Computed values

the second transition state in the aqueous cleavage of the Si-N bond of Si(NH2)3-NHSi(OH)3 (a cluster model of silicon nitride) by water, 3 further explicit waters, in pure water, associative path; at this point: H transfer | B3LYP-D4/C-PCM | Si–N_LG distance (LG: leaving group): 1.927 Å | abs(ν_imag): 950 cm⁻¹
AlH2(N(CH3)3) adsorbed on Mo(110) | rev-vdW-DF2 (remark: some starts fell apart, so it may be short-lived) | minimum adsorbate–surface Al–Mo distance: 2.56 Å | minimum adsorbate–surface H–Mo distance: 1.87 Å | r(Al–N) within the adsorbate: 2.01 Å | r(C–N) within the adsorbate: 1.49 Å | r(Al–H) within the adsorbate: 1.81 Å
amorphous Si3N4 with F and NH surface densities of 4.3 and 4.3 nm⁻², respectively, etch step (*N)2SiF2 + CHF3(g) → (*N)SiF3 + *N(CHF2) (CHF3 breaking the Si-N back bond; once the site has reacted with 1 HF), cleavage of the 1.72 Å bond of the Si initially coordinated by F at 1.58 and 1.58 Å and N at 1.72 and 1.74 Å, cell area 1.16 nm² | r2SCAN+rVV10 (remark: one patch of a glass that a learned potential made; one site of one small amorphous model; the surface is metastable, as it has a lower form) | Si-F distance at the transition state (a bond that the reaction forms): 1.74 Å | N-C distance at the transition state (a bond that the reaction forms): 2.56 Å | scissile F–C bond length in the transition structure: 2.18 Å | scissile Si–N bond length in the transition structure: 1.80 Å | lower bound on the wavenumber of the unstable (imaginary) mode at the TS: 287 cm⁻¹
m-hafnium dioxide, Zr_i migration, path: the lowest for long-range travel along one line, charge +2 | HSE06 (remark: a rival form or path lies close; not checked against measurements) | lowest principal value of the migration dipole tensor, P_saddle − ⟨P_ground⟩ with the ground state averaged over its orientations (positive when it dilates the lattice): 9.7 eV | intermediate principal value of the saddle-point elastic dipole tensor relative to the orientation-averaged ground state (positive = expansive): 14.1 eV | highest principal value of the activation elastic dipole tensor (saddle point minus orientation-averaged ground state, positive for expansion): 17.0 eV